DFT results

We ran HSE06 on Ti2C (space group P-3m1) (remark: doubtful: it includes the strain energy of another functional's geometry) and found that its heat of formation is -0.7 eV/atom.

We ran rev-vdW-DF2 on AuRh$_{3}$Ta$_{4}$ (space group I4/mmm) (remark: doubtful: it includes the strain energy of another functional's geometry) and found that its heat of formation is -0.4 eV/atom.

We ran RPA@r2SCAN on OsBa$_{2}$H$_{6}$ (space group Fm$\bar{3}$m) and found that its heat of formation is -0.6 eV/atom.

We ran MACE-MPA-0+D3(BJ) (machine-learned potential) on TlO (space group I4/mmm) and found that its heat of formation is -0.7 eV/atom.